{"compound": "CaZnOSe", "space_group": "Cmc2_1, orthorhombic", "method": "r2SCAN", "K0 [GPa]": 69}
{"compound": "YCuGa", "space_group": "P6_3/mmc, hexagonal", "method": "r2SCAN", "hyperbolic window width [eV]": 0.00, "interband ε2 averaged over 800–2500 nm": 27}